First-principles data

At the PBE0-D3(BJ)//ωB97X-D3(BJ) level, the Cl-loss channel forming Mo(CO)5⁻ in DEA to gaseous MoCl(CO)5 (remark: not checked against measurements) shows a thermochemical threshold at 0 K of 0.57 eV.

According to HSE06 on r2SCAN geometries, interstitially incorporated Cu in amorphous La2Hf2O7 (q = +1 e, averaged over the simulation cells) (remark: not checked against measurements; a learned potential made the glass) has an E_m for migration 10 Å away from the lowest-energy site of 1.67 eV.

At the RPBE//rev-vdW-DF2 level, AlH2Br* → AlHBr* + H* on the Al-terminated Al3Ti(110) surface shows an activation energy (E_a) relative to the adsorbed reactant state of 0.40 eV and an E_a,app (from the gas-phase reactant) of -1.06 eV.

According to optB88-vdW//rev-vdW-DF2, CH3I(a) → CH3(a) + I(a) on the Si-terminated (112) face of the tetragonal polymorph of WSi2 (remark: the same calculation in rev-vdW-DF2 missed its lab check) has an activation energy (E_a) relative to the adsorbed reactant state of 0.38 eV and an E_a,app (from the gas-phase reactant) of -0.19 eV.

According to r2SCAN+rVV10, nonpolar layered hexagonal Al0.67Sc0.33N in which the layers are held flat, calcium substitutes for 6.25% of the cations and 2.08% of the nitrogen sites are left empty to compensate (fully relaxed Al29Sc16Ca3N47 supercell, one special quasi-random structure) (remark: not checked against measurements) has an energy referenced to the wurtzite polymorph of 64.2 meV per formula unit.

According to optB88-vdW//r2SCAN+rVV10, the reaction N-H* + Ru(tmm)(CO)3 → N-Ru(CO)3(tmm·H)* (Ru(tmm)(CO)3 = tricarbonyl(trimethylenemethane)ruthenium) at a full inhibitor layer of acetic acid (bound by AcOH + NH2* → C2H3O2* + NH3; 4.3 per nm²) on amorphous Si3N4, surface groups: 4.3 NH2/nm² + 4.3 NH/nm² (supercell area of 1.16 nm²) (remark: not checked against measurements; its edge-sharing tetrahedra may be unusually reactive; one patch of a glass that a learned potential made; other bonds change too; the slab has a lower form) has a ΔE‡ relative to the separated reactants of 1.88 eV, a transition-state energy relative to the adsorbed state of 2.70 eV, a ΔE_TS = E_TS(with inhibitor) − E_TS(without inhibitor), best site on each surface of 1.75 eV and a reaction energy from the separated reactants to the adsorbed products of 0.75 eV.

According to RPBE, F diffusing interstitially in rocksalt ZrN (Fm-3m) (path: the lowest for long-range travel) (remark: not checked against measurements) has a minimum eigenvalue of ΔP_ij = P_ij(saddle) − ⟨P_ij(ground state)⟩, averaged over orientations, P being the elastic dipole tensor (positive for expansion) of -13.9 eV, an intermediate principal component of the activation elastic dipole, saddle point minus orientation-averaged ground state (positive if it expands the crystal) of 13.3 eV and a highest principal value of the activation elastic dipole tensor (saddle point minus orientation-averaged ground state, positive for expansion) of 19.1 eV.

At the r2SCAN meta-GGA level, magnesium-doped ZrO2 in the polar Pca2_1 phase, Mg on 3.12% of cation sites with compensating V_O on 1.56% of O sites ((111) film, ε_xx = ε_yy = +2%, single SQS cell (Zr31MgO63)) (remark: not checked against measurements) shows an average clamped static dielectric constant of 28.8, an out-of-plane static dielectric constant at fixed strain of 27.7, a mean optical dielectric constant of 4.94, a clamped static relative permittivity along a (long axis) of 22.3, a strain-clamped static dielectric constant ε_bb of 31.3 and a static k value along the polar c axis at fixed strain of 32.8.

At the ωB97X-D3(BJ) level, the gas-phase transition state leading from IrCl(CO)2 and H2 to the oxidative-addition product IrH2Cl(CO)2 (singlet pathway, elementary step 2 of 2) shows an abs(ν_imag) of 823 cm^-1 and a Hirshfeld fragment charge (first reactant) of -0.08 e.

At the PBE0-D3(BJ) on r2SCAN+rVV10 geometries level, the reaction Si-CH3 + HBr → Si-Br + CH4 of one molecule with one Si-CH3 bond in organosilicate glass (SiCOH) with two methyl groups to three Si (modelled as Si27C18O45H54) (at one 1.85 Å bond picked as typical, with the attacked Si bonded to 3 O and 1 C, and the leaving C to 3 H and 1 Si at angles of 108°, 112° and 113° to the bond) (remark: the glass is a bond-switching model) shows a calculated zone-center band gap of the bare supercell before adding the molecule of 7.91 eV, a calculated Γ-point electronic gap of the cell in the initial state (molecule in place, not yet reacted) of 7.66 eV and a calculated HOMO–LUMO gap of the product cell at Γ of 7.61 eV.

According to a collision-limit estimate on ωB97M(2)//PBE0-D3(BJ), the gas-phase reaction ScCp2(SMe) → ScCp2 + SMe (remark: not checked against measurements) has an upper-limit estimate of log10(k_∞ / s⁻¹) at T = 200 °C of -20.2, an upper-limit estimate of log10(k_∞ / s⁻¹) at T = 300 °C of -13.4 and an upper-limit estimate of log10(k_∞ / s⁻¹) at T = 400 °C of -8.6.

According to HSE06-D3//r2SCAN+rVV10, MeOH adsorbed on α-cristobalite SiO2(101) with 4.9 Si-CH3 per nm² (coverage 0.61 per nm², intact) (remark: not checked against measurements) has an adsorption energy E_ads (negative = exothermic) of -0.35 eV.

According to r2SCAN + T-matrix, Mg on the In site in InAs (charge state -1) (remark: not checked against measurements; the defect's scattering is probably a little low; a weak resonance can come from the cell's size; the change in the bonds probably reaches beyond the atoms calculated; the host's gap nearly or wholly closes in this functional) has a resonance frequency for phonon scattering of 2.4 THz.

At the r2SCAN meta-GGA level, tetragonal P42/nmc ZrO2 with Gd substituting 6.25% of the cation sites and charge-compensating vacancies on 1.56% of the O sites (film constrained in plane to the (111) net of the polar phase, biaxially strained by -2%, own lowest-energy orientation, alloy modeled by one Zr30Gd2O63 SQS) (remark: the same calculation in r2SCAN+rVV10 missed its lab check; the polar phase is strongly distorted) shows a film energy relative to the polar orthorhombic phase (Pca2_1) film of -8.7 meV per formula unit.

According to r2SCAN meta-GGA, an In atom (bonded to 5 O; 3.35 Å from the defect) at interstitial H (charge +1; as a hydroxyl; nearest metals In at 2.5 Å, In at 2.6 Å, In at 2.7 Å, In at 2.8 Å and In at 3.0 Å) in non-crystalline In2O3 (remark: such values missed their lab check, which had only other elements; a learned potential made the glass) has a C_Q(¹¹⁵In) of 301 MHz and an EFG tensor asymmetry of 0.55.

According to CCSD(T)//ωB97X-D3(BJ), the gas-phase ligand exchange NbF5 + AlH3 → NbHF4 + AlH2F (remark: not checked against measurements) has an enthalpy change from reactants to products at 298 K of -31.4 kJ/mol.

At the rev-vdW-DF2 level, TaCl5 adsorbed on bare C54-TiSi2(001) (coverage 0.64 per nm², reacted: split into TaCl4 (on Si and Ti) and Cl (on Ti), 1 Ta-Cl bond opened) (remark: not checked against measurements; the thin slab distorts; the surface is metastable, as it has a lower form; other products may be lower) shows a reactive chemisorption energy, gas-phase reference (negative = exothermic) of -5.53 eV.

According to transition-state theory on RPBE//r2SCAN+rVV10, the reaction GaCH3* → Ga* + CH3* (decomposition of an adsorbed fragment; the group's CH3 moves to a surface Si atom that is two bonds from its site) bridging the two atoms of one dimer (Si and Si) on otherwise adsorbate-free Si(001)-(2×1) (surface supercell of 2.36 nm²) (remark: r2SCAN+rVV10 missed its lab check on barriers; the surface rearranged as it relaxed) has a log10(k/s⁻¹) from the start of the reaction path at 400 °C of 6.0, a log10(k/s⁻¹) from the start of the reaction path at 600 °C of 7.5, a log10(k/s⁻¹) from the start of the reaction path at 800 °C of 8.4 and a log10(k/s⁻¹) from the start of the reaction path at 1000 °C of 9.1.

At the r2SCAN+rVV10 level, one triplet O2 molecule in glassy HfSiO4 (energetically preferred site in one glass model, centered 3.04 Å from the nearest atom of the unperturbed network, closest approach O–O at 2.94 Å) (remark: not checked against measurements; a learned potential made the glass; the search can miss sites where the gas takes an electron or reacts) shows an insertion energy (from the gas phase, negative when bound) of -0.35 eV and a solution-energy zero-point correction ΔE_ZPE of 0.02 eV.

According to DFT-LDA, wurtzite Al0.75Sc0.25N doped with 8.33% Y on the cation sites (σ = 0, Al32Sc12Y4N48 SQS (one configuration), homogeneous P reversal, wurtzite → h-BN-like → inverted wurtzite) (remark: not checked against measurements) has a polarization switching barrier of 84.1 meV per formula unit and an energy of the switched state relative to the initial state, with the dopant sites unchanged of 13.7 meV per formula unit.

At the HSE06//r2SCAN+rVV10 level, a rearranged form of fluorinated β-Ga2O3(010), with terminal F and bridging F, after adsorbing 0.7 HF per nm² (1.37 nm² cell) (remark: a rebuilt layer, which a real surface needn't reach) shows a vacuum level shift relative to the unmodified surface, referenced to the electrostatic potential deep in the slab of -0.08 eV.

According to r2SCAN meta-GGA, a W atom (bonded to 2 O at 2.18 to 2.22 Å and 10 W at 2.65 to 3.32 Å; in the electrode's outer plane) in a stack of amorphous HfO2 between W(110) electrodes (remark: one small model of the interface; the stack has a lower, rebuilt form) has a ground-state Bader charge of W of 0.48 e.

According to HSE06-D3(BJ)//r2SCAN+rVV10, (ethylcyclopentadienyl)(pyrrolyl)ruthenium adsorbed on amorphous Ta2O5 with 4.7 OH per nm² (1.27 nm² cell) (remark: not checked against measurements; one patch of a glass that a learned potential made; the slab has a lower form) has a molecular E_ads, negative for exothermic adsorption of -2.18 eV.

At the RPBE at r2SCAN's lattice level, Si on the As site complexed with S on the As site in GaAs (charge 0, Cs symmetry, local vibrational mode: the 2nd highest of 3) shows a harmonic frequency calculated in the 64-atom host supercell with one k-point of 407 cm^-1.

According to HSE06 hybrid DFT, Fe on Hf's site in monoclinic HfO2 (P21/c) (charge 0, spin 2, about C1 symmetry, nucleus: O with 1 Fe at 2.03 Å and 3 Hf at 2.18 to 2.30 Å, 2.03 Å from the atom with the most spin) (remark: the ground state is unsure) has a site-projected net spin of p character (PAW sphere) of -0.032 electrons.

According to DD-RSH-CAM, Fe on In's site in zinc-blende InSb (F-43m) (remark: this charge state isn't settled) has a Fe–Sb nearest-neighbour bond length for charge -1 of 2.71 Å and a Δr(Fe) from the lattice site, q = -1 of 0.09 Å.

According to r2SCAN+rVV10, the reaction HfCp2Cl2 → Hf(C5H5)2Cl* + Cl* (HfCp2Cl2 = dichlorobis(cyclopentadienyl)hafnium) on pristine TiN(100) (supercell area of 1.16 nm²) has a q_B(reacting Ti, TS) from Bader charge analysis of 1.77 e, a q_B(reacting N, TS) from Bader charge analysis of -1.75 e, a q_B(reacting Hf, TS) from Bader charge analysis of 1.85 e and a q_B(reacting Cl, TS) from Bader charge analysis of -0.74 e.

At the HSE06 on r2SCAN geometries level, an In atom (neighbours O at 2.10, 2.11, 2.15, 2.19 and 2.22 Å; nearest metal Ga at 3.01 Å; 7.28 Å from the defect) at an O vacancy holding one H (charge 0; as H on metal; the missing O was bonded to 1 Ga and 3 Zn; nearest metals Ga at 1.6 Å, Zn at 1.8 Å, Zn at 2.2 Å, Zn at 3.7 Å and Zn at 3.8 Å) in low-density a-InGaZnO4 (ρ = 4.75 g/cm³) (remark: a learned potential made the glass; this form is never the stable one in HSE06) shows a l = 0 component of the spin population in the atom's PAW augmentation sphere of 0.003 electrons, a spin-up minus spin-down p occupancy of the atom's PAW sphere of 0.001 electrons and a d spin density integrated over the atom's PAW sphere of 0.000 electrons.

According to HSE06 + one-dimensional multiphonon theory, Ru on the Al site in sapphire (Al2O3) (spin state with total moment 0 μB for defect charge -1 and 1 μB for defect charge -2) (remark: one charge is never the lowest (negative U); such values missed their lab check badly, and real capture can be far faster) has an electron capture cross-section σ_n at 300 K via direct multiphonon emission, defect charge q = -1 before capture of 5.2e-23 cm², an electron capture cross-section σ_n at 150 K via direct multiphonon emission, defect charge q = -1 before capture of 1.2e-24 cm², an electron capture cross-section σ_n at 450 K via direct multiphonon emission, defect charge q = -1 before capture of 7.3e-22 cm², a direct multiphonon rate coefficient for electron capture at T = 300 K into the defect with initial charge q = -1 of 9.8e-16 cm³/s and an activation energy of the electron capture cross-section near 300 K, charge state -1 of 0.17 eV.

At the CCSD(T)//ωB97X-D3(BJ) level, the gas-phase DI channel e⁻ + HfOF2 → 2e⁻ + HfOF⁺ + F (remark: not checked against measurements) shows a thermochemical threshold at 0 K of 14.08 eV.

According to B2GP-PLYP-D3(BJ)//ωB97X-D3(BJ), the gas-phase dissociative ionization e⁻ + Si(allyl)(OMe)3 → Si(OMe)3 + allyl⁺ + 2 e⁻ (remark: not checked against measurements) has a thermochemical threshold at 0 K of 11.38 eV.

At the LC-ωPBE-D3(BJ)/SMD//B3LYP-D4 level, the acid hydrolysis of the Si–F bond in Si(SiH3)3–F (a cluster model of halogen-etched silicon) by H3O⁺ in aqueous solution (direct mechanism with no adduct intermediate, 3 additional explicit waters, etchant concentration 1 mol/L) (remark: this method missed its lab check; a structure keeps a stray imaginary mode; rough, as its top isn't a saddle; probably too high, as the hydronium must stay beside the bond) shows a free energy of activation ΔG_act (25 °C, max. rise from reactants or any prior minimum) of 87.8 kJ/mol and a log10 k (Eyring, per bond, k in s⁻¹, 25 °C, 1 M etchant) of -2.6.